Computed values

1. amorphous multicomponent oxide with In, Ga and Zn cations in a mole ratio of 1:3:2, Zn atom (bonded to 4 O; 3.38 Å from the defect) at interstitial H (charge -1; as H on metal; nearest metals Ga at 1.6 Å, Ga at 2.5 Å, Zn at 2.8 Å, Zn at 2.9 Å and Zn at 3.4 Å): r²SCAN (remark: not checked against measurements; a learned potential made the glass; usually not the lowest form at this charge; includes a lasting rearrangement of the glass; without the cell's charged background, about 0.2 eV higher per unit of positive charge; with the core hole its sign may differ) initial-state chemical shift of the Zn 1s binding energy from its mean in the defect-free film -0.04 eV, Zn 1s BE shift (initial state only, same atom, defective minus pristine) 0.04 eV
2. alpha-quartz SiO2 in P3221, interstitial F next to interstitial F, charge -1, spin 1/2, about C1 symmetry, nucleus: F with 1 Si at 1.70 Å, part of the defect, 2.46 Å from the atom with the most spin: PBEsol on HSE06 geometries (remark: this charge is never the stable one; HSE06, which gave the structure, may spread the hole too far) spin density integrated over the atom's Voronoi cell 0.011 electrons
3. tetragonal PbTiO3 in P4mm, As on Pb's site: HSE06 shortest As–O separation, defect charge +1 1.93 Å, off-center displacement of As (charge state +1) 0.64 Å, shortest As–O separation, defect charge 0 1.92 Å, off-center displacement of As (charge state 0) 0.64 Å
4. a-Al2O3 with 7.2 surface OH sites per nm², band of the bend of OH bonded to two Al (the 6th highest in wavenumber of 6 such; one mode per cell), 1.1 nm² supercell: PBEsol (remark: not checked against measurements; one small patch, and a learned potential made the glass) infrared intensity I_⊥ (per cell, field perpendicular to the surface plane) 21 km/mol
5. zinc-blende aluminium arsenide, point defect Ge_Al, q = +1: PBEsol on-site IFC of Ge (isotropic) 10.9 eV/Å²
6. Si substituting for Al at the coincidence interface of Al3Sc(111) with Ru(0001), one solute atom per 0.87 nm², matched at 3:13 surface cells, rotated by 16.1°, Ru strained by 2.7% and 2.7%: PBEsol (remark: the same calculation in r2SCAN missed its lab check; an idealized interface, with no sites tried inside the Ru; the conductor would break within itself first) Δ(2γ_int) per solute atom in the Rice-Wang model, solute on the Ru fracture surface (negative = embrittling) 0.20 eV
7. lanthanum disilicide in I4_1/amd, 0.2 at.% La-rich: PBEsol + transition-state theory with r2SCAN vibrations (remark: the same calculation in r2SCAN missed its lab check on diffusion in compounds; leaves out a mechanism that could be faster; a lower path may exist) local Arrhenius slope −k_B ∂ln D/∂(1/T) at 300 °C for net-transport, non-tracer D of whole formula units within the basal plane 3.16 eV, lg(D_⊥c/(cm²/s)) for net, non-tracer transport of complete formula units, T = 100 °C -49.3, lg(D_⊥c/(cm²/s)) for net, non-tracer transport of complete formula units, T = 300 °C -34.5, lg(D_⊥c/(cm²/s)) for net, non-tracer transport of complete formula units, T = 400 °C -30.4
8. 4H-SiC (P63mc) with Ga on 2.08% of the C sites (1.0×10²¹ cm⁻³), periodic array of neutral dopants, site beside 4 Si (hexagonal), at the undoped r2SCAN lattice, site symmetry 3m, no spin-orbit coupling: LAK on r2SCAN geometries (remark: not checked against measurements; another form is close in energy, and other methods may prefer it) total spin moment per impurity 1 μB, atom-resolved magnetic moment M(Ga) 0.25 μB, spin magnetic moment on the atoms coordinating Ga 0.17 μB